Simulation summary

detailed balance with unit sticking on r2SCAN+rVV10//rev-vdW-DF2 predicts that Al(N(CH3)2)2(EtCp) adsorbed on Al/Co-terminated CoAl(110) (remark: the same calculation in rev-vdW-DF2 missed its lab check on binding energies; the slab's lower magnetic state isn't used) has a log10 of the desorption rate constant in s⁻¹ (200 °C) of -19.9, a log10 of the desorption rate constant in s⁻¹ (300 °C) of -12.6 and a log10 of the desorption rate constant in s⁻¹ (400 °C) of -7.6.
r2SCAN+rVV10 predicts that Sc/Ta co-substituted Pca2₁ ZrO2 (Sc on 6.25% of cation sites, Ta on 6.25% of cation sites) (zero stress, one Zr28Sc2Ta2O64 special quasirandom structure (SQS)) has an effective coordination number of Sc of 6.6, a mean bond length of Sc of 2.157 Å, an effective coordination number of Zr of 6.7, a mean bond length of Zr of 2.144 Å, an effective coordination number of Ta of 6.6 and a mean bond length of Ta of 2.044 Å.
r2SCAN-D4//ωB97X-D3(BJ) predicts that the gas-phase dissociative electron attachment e⁻ + WO2(OEt)2 → WO(OEt)2⁻ + O (remark: not checked against measurements) has a thermochemical threshold energy at 0 K of 6.82 eV.
r2SCAN on HSE06 geometries gives C on N's site next to a vacancy of O in Si2N2O (space group Cmc21) (charge 0, spin 1/2, about C1 symmetry, nucleus: N with 3 Si at 1.72 to 1.73 Å, 2.8 Å from the atom with the most spin) (remark: in a test radical the isotropic part was over 25% off the all-electron value) an isotropic ¹⁴N hyperfine coupling a of 8.84 MHz and an axial ¹⁴N hyperfine coupling b (A∥ = a + 2b) of 2.17 MHz.
DFT-LDA gives wurtzite GaN with La on 33.3% of the cation sites ((0001) film at +2% biaxial strain, one quasi-random Ga32La16N48 cell) (remark: not checked against measurements) a static permittivity perpendicular to c (at fixed strain) of 18.14 and a static permittivity along c (at fixed strain) of 21.43.
DD-PBE0 gives the Cl_O defect in a-In-Ga-Zn-O with a cation ratio of In:Ga:Zn = 1:1:2 (site: O, original coordination: 2 Zn (1.97, 2.07 Å) + 2 In (2.13, 2.29 Å), Fermi level: CBM, reference states: ½Cl2 and ½O2) (remark: a learned potential made the glass; not checked against measurements; one site in one model; includes a lasting rearrangement of the glass) a formation energy (charge -1) of 3.83 eV.
r2SCAN with semicore states predicts that an O atom (bonded to 1 In and 3 Zn at 1.89 to 2.41 Å) in amorphous In-Zn oxide (In:Zn = 1:3) (defect-free, quenched sample 4) (remark: such values missed their lab check; a learned potential made the glass; the sign means little, as η is near 1) has a quadrupole coupling C_Q of ¹⁷O of -1.34 MHz.
RPBE//r2SCAN+rVV10 gives the reaction H(g) → H(surface) on clean InP(110) surface after uptake of 8.2 H atoms/nm² (A = 1.47 nm² per surface cell) (remark: r2SCAN+rVV10 missed its lab check on metals) a mean reaction energy (from zero up to this coverage) of -2.38 eV.
HSE06 ΔSCF on r2SCAN geometries gives an O atom (of a hydroxyl; neighbours In at 2.23 Å (which has 5 O), In at 2.28 Å (6 O), In at 2.52 Å (6 O); H at 0.974 Å; 0.97 Å from the defect) at interstitial H (charge +1; as a hydroxyl; nearest metals In at 2.4 Å, In at 2.6 Å, Ga at 2.9 Å, In at 3.0 Å and Ga at 3.1 Å) in amorphous-phase InGaZnO4 (remark: a learned potential made the glass; without the cell's charged background, about 0.2 eV higher per unit of positive charge) a core-level O 1s binding-energy shift (relative to its element's mean in the defect-free film) of 1.46 eV.
HSE06 ΔSCF on r2SCAN geometries gives an O atom (of a hydroxyl; neighbours In at 2.20 Å (which has 6 O), In at 2.20 Å (4 O), In at 2.25 Å (6 O); H at 0.999 Å; 1.0 Å from the defect) at an O vacancy holding two H (charge +2; as one H on metal and a hydroxyl; the missing O was bonded to 2 In, 1 Ga and 1 Zn; nearest metals In at 2.0 Å, In at 2.2 Å, Ga at 2.2 Å, Zn at 2.9 Å and Ga at 3.4 Å) in amorphous In-Ga-Zn oxide (In:Ga:Zn = 3:1:2) (remark: a learned potential made the glass; without the cell's charged background, about 0.2 eV higher per unit of positive charge) a core-level O 1s binding-energy shift (relative to its element's mean in the defect-free film) of 1.25 eV.
optB88-vdW//rev-vdW-DF2 gives the reaction CH3CH2CH* → CH3CH2C* + H* on Mo/N-terminated β-Mo2N(001) (remark: the same calculation in rev-vdW-DF2 missed its lab check) an activation barrier from the adsorbed reactant of 0.05 eV.
DD-r2SCAN gives interstitial Ti in β-Si3N4 (space group P63/m) (net spin 2 μB at charge +2 and 3 μB at charge +1) (remark: such values missed their lab check) a relaxation energy (charge +2, from the geometry of charge +1) of 0.53 eV, a Huang Rhys factor (charge +2, from the geometry of charge +1) of 5.6, an effective phonon energy (charge +2, along the +2/+1 configuration coordinate) of 81 meV, a relaxation energy (charge +1, from the geometry of charge +2) of 0.52 eV, a Huang Rhys factor (charge +1, from the geometry of charge +2) of 5.6 and an effective phonon energy (charge +1, along the +2/+1 configuration coordinate) of 80 meV.
DFT (r2SCAN) predicts that the point defect Ga_{i} in monoclinic gallium oxide (charge +1, atom: O with 4 Ga at 1.93 to 2.12 Å, 2.0 Å from the defect) has a Bader charge of O (ground state) of -1.31 e and a change in the Bader charge of O (from the perfect crystal) of -0.01 e.
r2SCAN+rVV10 on rescaled PBEsol geometries predicts that the step along [1-11] on the (110) surface of nickel monoaluminide (NiAl) (space group No. 221) (not reconstructed, height of one monolayer) (remark: not checked against measurements; not resolved from the numerical error) has a step-step repulsion coefficient A (in an energy per length of A/w² for terraces of width w) of 286 meV Å.
PBE0-D4//rev-vdW-DF2 gives solid Co(C5Me5)(cod) (molecular crystal, space group P21/c, 4 formula units per primitive cell) (remark: the same calculation in rev-vdW-DF2 missed its lab check on differences between like compounds) a static sublimation energy (no vibrations) of 92.7 kJ/mol, a sublimation enthalpy at 298 K (estimated as the static energy minus 2RT) of 87.8 kJ/mol and a D4 dispersion part of the static sublimation energy of 107.3 kJ/mol.
r2SCAN+rVV10//rev-vdW-DF2 predicts that the elementary step *SiBr → *Br + *Si on the Si-terminated tetragonal MoSi2(112) surface (remark: the same calculation in rev-vdW-DF2 missed its lab check; the surface itself rearranges) has an activation barrier from the adsorbed reactant of 0.28 eV.
LAK on r2SCAN geometries predicts that an O atom (bonded to 2 In and 2 Ga at 1.92 to 2.19 Å) in In-Ga-Zn oxide (amorphous, 2:1:1 metal atomic ratio) (pristine structure from quench run 2) (remark: such values missed their lab check; a learned potential made the glass) has a quadrupole coupling C_Q of ¹⁷O of -2.47 MHz.
ωB97X-D3(BJ) predicts that gaseous HfCl3(StBu) (name: (tert-butanethiolato)trichlorohafnium) has a shortest Hf-Cl distance (center to ligand) of 2.316 Å, a longest Hf-Cl distance (center to ligand) of 2.334 Å, a Hf-S distance of 2.385 Å, a smallest Cl-Hf-Cl angle of 109 degrees, a largest Cl-Hf-Cl angle of 111 degrees and a smallest Cl-Hf-S angle of 103 degrees.
rev-vdW-DF2 gives an ordered monolayer of the sulfonic acid C6H6O3S (R-SO3H → RSO3* + ½ H2, R = phenyl) on bare Cu(111) (3.64 molecules per nm², 1 per cell) (remark: this kind of calculation missed its lab check) a monolayer thickness (from the uncoated surface's top atom to the molecules', not counting H) of 6.4 Å.
PBE0-D3(BJ) gives the gas-phase reaction BiH2(OtBu) → BiH + tBuOH a magnitude of the transition state's imaginary frequency of 1476 cm-1, a Bi-H distance in the transition state (breaking bond) of 1.872 Å, a Bi-O distance in the transition state (breaking bond) of 2.259 Å and a O-H distance in the transition state (forming bond) of 1.409 Å.
r2SCAN ΔSCF predicts that Zn on B's site in BN (space group F-43m) (charge -1, atom: B with 4 N at 1.50 to 1.59 Å, 2.6 Å from the defect) (remark: such values missed their lab check, which had only other elements) has a core-level B 1s binding-energy shift (relative to the perfect crystal) of -0.74 eV, an initial-state part of the B 1s shift (relative to the perfect crystal) of -0.76 eV and a final-state (screening) part of the B 1s shift (relative to the perfect crystal) of 0.02 eV.
RPBE//rev-vdW-DF2 gives *BCl3 → *BCl2 + *Cl over W(110) an activation barrier from the adsorbed reactant of 0.13 eV and an energy of the transition state relative to the gas-phase reactant of -0.76 eV.
harmonic transition-state theory on rev-vdW-DF2 predicts that the reaction Ti(N(CH3)2)2(NH2)Cl2* → Ti(N(CH3)2)2(NH)Cl2* + H* on N/Ti-terminated TiN(100) (remark: this method missed its lab check on barriers) has a log10 of the forward rate constant in s⁻¹ (200 °C) of 2.0, a log10 of the forward rate constant in s⁻¹ (300 °C) of 3.9, a log10 of the forward rate constant in s⁻¹ (400 °C) of 5.2 and a log10 of the backward rate constant in s⁻¹ (300 °C, per site at unit coverages) of 7.2.
transition-state theory on HSE06-D3(BJ)//r2SCAN+rVV10 gives the reaction O-H* + Mo(PhEt)2 → O-Mo(PhEt)(PhEt·H)* (Mo(PhEt)2 = bis(ethylbenzene)molybdenum) on a-TiO2 with a surface OH coverage of 4.1 per nm² (supercell area 1.46 nm², p_gas = 10 Pa) (remark: r2SCAN+rVV10 missed its lab check on sticking probabilities; a lower path may exist; a spin crossing wasn't calculated; a structure isn't fully relaxed; an electron probably moves on adsorption; its electronic state is in doubt; one patch of a glass that a learned potential made; the adsorbed molecule is an ion; the path was followed in a higher electronic state; the product can fall back, so it assumes a further step that takes 1 s) a log10 of the net rate per site in s⁻¹, ignoring competing reactions (150 °C) of -9.8, a log10 of the net rate per site in s⁻¹, ignoring competing reactions (250 °C) of -6.9, a log10 of the net rate per site in s⁻¹, ignoring competing reactions (350 °C) of -6.0 and a log10 of the net rate per site in s⁻¹, ignoring competing reactions (450 °C) of -6.5.
DD-PBE0 on HSE06 geometries gives B on C's site next to F on C's site in 4H-SiC (space group P63mc) (4H polytype, charge +1, spin 1/2, on the quasi-cubic site of C and the quasi-cubic site of C, about C1 symmetry, nucleus: Si with 3 C at 1.84 to 1.86 Å, with the most spin) (remark: this charge is never the stable one; the isotropic part lacks core polarization) an isotropic ²⁹Si hyperfine coupling a of -154 MHz and an axial ²⁹Si hyperfine coupling b (A∥ = a + 2b) of -43.1 MHz.
ωB97M-V//ωB97X-D3(BJ) gives gaseous GeMe(OH) (name: hydroxo(methyl)germanium) (remark: not checked against measurements) a vertical ionization energy of 8.76 eV, an adiabatic ionization energy of 8.44 eV, a vertical electron affinity of 0.06 eV, an adiabatic electron affinity of 0.23 eV and an anion vertical detachment energy of 0.31 eV.
r2SCAN-D4//ωB97X-D3(BJ) predicts that the product complex of the gas-phase reaction Hf(CH3O)3Cp + Si(OH)(CH3)(OSiH3)2 → Hf(OSi(CH3)(OSiH3)2)(CH3O)2Cp + CH3OH (singlet; second reactant: a molecular model of a silanol beside a methyl; surface modeled: a low-k organosilicate) (remark: not checked against measurements) has an enthalpy at 298 K relative to the separated reactants of -78.4 kJ/mol.
B3LYP-D4/C-PCM gives the first transition state in the aqueous cleavage of the Al-O bond of Al(OH)2(H2O)-OSi(OH)3 (a cluster model of a silicate of Al) by H2PO4⁻ (3 further explicit waters, etchant at 1 mol/L, a path on which the metal first binds the new group; at this point: Al-O forms and H transfer) a Al-O distance (bond to the leaving group) of 1.737 Å, a magnitude of the imaginary frequency of 79 cm-1, a Al-O distance (forming bond) of 2.739 Å and an angle between the forming bond and the bond to the leaving group of 81 degrees.
PBEsol ΔSCF on r2SCAN+rVV10 geometries predicts that a Cl atom (bonded to 3 Mo of the surface) of reacted AlCl3 (split into AlCl2 (on O) and Cl (on Mo)) on Mo(110)-(2×1) with 0.5 ML of O in threefold hollow sites (areal coverage of 0.89 per square nanometer) (remark: its lab check passed, but had no case like this; other products may be lower) has a core-level Cl 2p3/2 binding energy (from the Fermi level, calibrated to one measured line) of 199.09 eV.
ωB97M-V//ωB97X-D3(BJ) predicts that the gas-phase dissociative ionization e⁻ + InMe2 → InMe⁺ + CH3 + 2 e⁻ (remark: not checked against measurements) has a thermochemical threshold energy at 0 K of 8.52 eV.
DFT (r2SCAN) gives the Al_{Hf}-H_{i} associate in monoclinic hafnium oxide (charge state -2) a Bader charge of O (one atom 4.1 Å from the defect's centre) of -1.28 e and a Bader charge of Hf (one atom 4.2 Å from the defect's centre) of 2.64 e.
PBEsol on HSE06 geometries gives C on Si's site next to N on O's site in alpha-quartz SiO2 (space group P3221) (charge 0, spin 1/2, about C1 symmetry, nucleus: Si with 3 O at 1.61 to 1.62 Å and 1 N at 1.74 Å, 1.74 Å from the atom with the most spin) (remark: the isotropic part lacks core polarization) an isotropic ²⁹Si hyperfine coupling a of 34.6 MHz and an axial ²⁹Si hyperfine coupling b (A∥ = a + 2b) of -0.95 MHz.